* [Ge(C₃H₃O₄)(OH)₃(H₂O)]⁰(aq), trigonal bipyramidal, singlet, ligand bound by 1 carboxyl O, protonated at carboxyl O; ligand, in any protonation state: malonate: ωB97M-V/SMD//B3LYP-D4 with 12 explicit outer waters total intrinsic atomic orbital charge on the outer waters 0.07 e
* low-density amorphous InGaZnO₄ (4.75 g/cm³), O atom (bonded to 2 In and 1 Ga; 3.30 Å from the defect) at an O vacancy holding two H (charge +2; as one H on metal and a hydroxyl; the missing O was bonded to 2 In, 1 Ga and 1 Zn; nearest metals Ga at 1.9 Å, In at 2.2 Å, In at 2.6 Å, Zn at 2.6 Å and Zn at 3.5 Å): LAK on r2SCAN geometries (remark: such values missed their lab check; a learned potential made the glass) quadrupole coupling C_Q of ¹⁷O -4.99 MHz
* w-Al₀.₇₅Sc₀.₂₅N:La with La at 8.33% of cation sites, single-domain, fully relaxed Al₃₂Sc₁₂La₄N₄₈ supercell, one special quasi-random structure: DFT-PBEsol (remark: not checked against measurements) elastic constant C11 255 GPa, elastic constant C12 138 GPa, elastic constant C13 117 GPa, elastic constant C33 211 GPa, elastic constant C44 77 GPa
* SiO₂ (amorphous, low density), one Cl2 molecule, at rest in the lowest-energy site of one cell, centered 3.52 Å from the nearest atom of the pristine glass, shortest contact Cl–O 2.91 Å: r2SCAN+rVV10 (remark: the glass is a bond-switching model) harmonic wavenumber of the guest with the glass held still (highest mode) 530 cm-1, harmonic wavenumber of the guest with the glass held still (2nd highest mode) 90 cm-1, harmonic wavenumber of the guest with the glass held still (3rd highest mode) 80 cm-1, harmonic wavenumber of the guest with the glass held still (4th highest mode) 60 cm-1, harmonic wavenumber of the guest with the glass held still (5th highest mode) 40 cm-1, harmonic wavenumber of the guest with the glass held still (6th highest mode) 30 cm-1
* wurtzite-type Al₀.₆₇Sc₀.₃₃N with magnesium substituted on 2.08% and titanium on 2.08% of the cation sites, stress-free, one Al₃₀Sc₁₆TiMgN₄₈ SQS, homogeneous ferroelectric reversal along the path through the layered-hexagonal nonpolar reference: r2SCAN+rVV10 (remark: this method missed its lab check; real films switch at far lower fields) intrinsic coercive field from the path's steepest slope (forward) 10.9 MV/cm, intrinsic coercive field from the path's steepest slope (backward) 10.1 MV/cm
* scission of surface-bound CCF into surface-bound CF and a carbon adatom on Ir(111): rev-vdW-DF2 (remark: this method missed its lab check; the saddle has no imaginary mode on a rigid slab; DFT didn't follow the whole path) activation barrier from the adsorbed reactant 0.51 eV
* Au₂BaSb₂ in #11, geometry optimized at the r²SCAN level, axis convention b < a < c: DFT-HSE06 (remark: without dispersion, so weakly bound layers or chains may lie too far apart) mean Fermi velocity 8.28 ×10⁵ m/s
* gaseous Ru(NH2), name: amidoruthenium: CCSD(T)//ωB97X-D3(BJ) (remark: not checked against measurements) vertical ionization energy 7.26 eV, adiabatic ionization energy 7.27 eV, vertical electron affinity 0.85 eV
* Σ3 (111)[1-10] symmetric tilt grain boundary of CsCl-structured NiAl with substitutional Co on Al sites, segregant areal density 3.52 nm^-2: LDA + Landauer transport (remark: the same calculation in r2SCAN missed its lab check on pure metals' clean boundaries; what a magnetic solute adds depends strongly on the functional; may not be converged) specific resistance of one spin channel alone (spin up) 1.99 fΩ m², specific resistance of one spin channel alone (spin down) 2.84 fΩ m²
* anatase TiO₂, germanium substituting for titanium, charge +1, spin 1/2, about Cs symmetry, nucleus: Ge with 6 O at 1.83 to 1.97 Å, part of the defect, 1.97 Å from the atom with the most spin: r2SCAN on HSE06 geometries (remark: the isotropic part lacks core polarization) isotropic ⁷³Ge hyperfine coupling a 6.87 MHz, axial ⁷³Ge hyperfine coupling b (A∥ = a + 2b) 0.27 MHz
* cubic diamond (C), interstitial beryllium diffusion, path: the lowest for long-range travel, charge +2: DFT-HSE06 migration barrier 1.46 eV
* HF* → F* + H* on F-precovered Mo(110) (7.1 F atoms/nm²), 1.12 nm² surface supercell: optB88-vdW//rev-vdW-DF2 (remark: the same calculation in rev-vdW-DF2 missed its lab check on clean surfaces' barriers) energy of the transition state less that on the clean surface, both relative to the gas 0.42 eV
* CH₃ substituting for N in freestanding monolayer h-BN: r2SCAN+rVV10 (remark: the carrier is lower when delocalised; the same atoms are lower as another defect; one charge is never the lowest in HSE06 (negative U); the conduction band edge is a weakly bound state; such values missed their lab check) transition level below conduction band (+1/0) 6.31 eV
* gaseous AuCl(C2H4), name: chloro(ethylene)gold: ωB97M-V//ωB97X-D3(BJ) C 2p share of the extra electron's orbital in the relaxed anion 74 %, Au 6s share of the extra electron's orbital in the relaxed anion 16 %, root-mean-square radius of the extra electron's orbital in the relaxed anion 2.0 Å
* isolated neutral Ni–W atom pair, most stable electronic state found within the spin-unrestricted approach: scalar-relativistic Hartree-Fock (remark: unlike r2SCAN's) net number of unpaired spins (0.7 Å apart) 6
* gaseous NbF3Cl2, name: dichlorotrifluoroniobium: B2GP-PLYP-D3(BJ)//ωB97X-D3(BJ) (remark: not checked against measurements) vertical ionization energy 12.56 eV, adiabatic ionization energy 10.92 eV, vertical electron affinity 1.82 eV, adiabatic electron affinity 2.69 eV, anion vertical detachment energy 3.19 eV
* Sr4Bi3 in I-43d, r2SCAN structure: LAK + Boltzmann transport with a constant mean free path (remark: the same calculation in r2SCAN missed its lab check; without dispersion, so weakly bound layers or chains may lie too far apart) apparent carrier density from the size of the mean Hall coefficient at 295 K 0.385 ×10²² cm⁻³, Hall mobility at 295 K per nm of mean free path 3.98 cm²/(V s)
* [Ru(C₂H₃O₃)(H₂O)₄]²⁺ in aqueous solution, octahedral, doublet, ligand bound by 1 alcohol OH and 1 carboxyl O, protonated at coordinated alcohol O; ligand, in any protonation state: glycolate: ωB97M-V/SMD//B3LYP-D4 with no outer waters Wiberg bond order from Ru to the ligand's carboxyl O 0.56, Wiberg bond order from Ru to the ligand's alcohol OH 0.34, lowest Wiberg bond order from Ru to water 0.34, highest Wiberg bond order from Ru to water 0.39
* 3C-SiC, zinc substituting for silicon, lowest-energy structure taken separately for each charge: DD-r2SCAN (remark: not checked against measurements) isotropic principal value of the elastic dipole (positive if it expands the crystal) (charge -2, Fermi level at the valence band top) 8.7 eV
* amorphous Al₂O₃ with a surface OH density of 7.2 nm⁻², C atom (in CH3; bonded to 3 H, and to O of the surface) of reacted CH2 (turned into CH3 (with H from the slab, on O)), coverage 0.90 × 10¹⁴ cm⁻²: PBEsol ΔSCF on r2SCAN+rVV10 geometries (remark: one small patch, and a learned potential made the glass; the surface is metastable, as it has a lower form; other products may be lower) core-level C 1s binding energy (from the vacuum level of the adsorbate-free surface, calibrated to one measured line) 291.58 eV
* the reaction Al(CH3)Cl* → Al(CH3)* + Cl* on Al-terminated γ-TiAl(110): rev-vdW-DF2 Al-Cl distance in the transition state (breaking bond) 3.44 Å, magnitude of the transition state's imaginary frequency (rigid slab) 45 cm-1, net Bader charge on the adsorbate in the transition state -0.89 e, zero-point correction to the forward barrier -0.01 eV
* wurtzite AlN:Zn (12.5% of cation sites) with compensating N vacancies (4.17% of N sites), stress-free, one Al₄₂Zn₆N₄₆ SQS, homogeneous ferroelectric reversal along the path through the layered-hexagonal nonpolar reference: DFT-PBEsol (remark: the same calculation in r2SCAN+rVV10 missed its lab check; real films switch at far lower fields) intrinsic coercive field from the path's steepest slope (forward) 26.4 MV/cm, intrinsic coercive field from the path's steepest slope (backward) 24.8 MV/cm
* Al/Nb co-substituted Pca2₁ ZrO₂ (Al on 12.5% of cation sites, Nb on 12.5% of cation sites), stress-free boundary conditions, one quasirandom Zr₂₄Al₄Nb₄O₆₄ simulation cell, whole-cell polarization switching that swaps polar and spacer layers: DFT-r2SCAN (remark: not checked against measurements) switching barrier 13.8 meV per formula unit, energy of the reversed state relative to the start, with the dopants left in place 4.2 meV per formula unit, spontaneous polarization (half the charge switched along c) 32.2 μC/cm²
* 5-atom Fe cluster on the W(110) surface, not reacted with the substrate: RPBE (remark: the same calculation in r2SCAN+rVV10 missed its lab check) energy of the heaped or upright form less the flat-lying form 1.05 eV